Q: What does SevenNet-l3i5+D3(BJ) (machine-learned potential) give for BaBi2F12 (P-1)?
A: The bulk elastic modulus is 18 GPa.

Task: estimate the r2SCAN+SOC result for the (100) face of HfNbAg (P4/nmm) (5.1 Å thick).
Answer: density of states within about 0.2 eV of the Fermi energy 0.879 states/eV per atom

Q: What does r2SCAN meta-GGA give for Al3Ga3N5P (P1)?
A: The effective mass of electrons is 0.23 m_e.

Task: estimate the optPBE-vdW result for platinum incorporated on the titanium sublattice in TiS3 (P2_1/m) (1/8 substitution) (remark: doubtful: it includes the strain energy of another functional's geometry).
Answer: substitutional energy 4.36 eV

Q: What does r2SCAN meta-GGA give for arsenic incorporated on the bismuth sublattice (site 3 of 3) in BiTeO4 (P1) (1/8 substitution)?
A: The substitutional energy is 0.65 eV.

Q: What does DFT-LDA give for potassium incorporated on the barium sublattice in Ba2TiSnO6 (Fm-3m) (1/8 substitution)?
A: The substitutional energy is 4.64 eV.

Task: estimate the HSE06 hybrid DFT result for CsRbHgTe (P4_222).
Answer: volume per atom 44.0 Å3/atom

Q: What does DFT (PBEsol) give for the (100) face of Ni3Sb (I4/mmm) (5.5 Å thick)?
A: The density of states within about 0.2 eV of the Fermi energy is 1.358 states/eV per atom.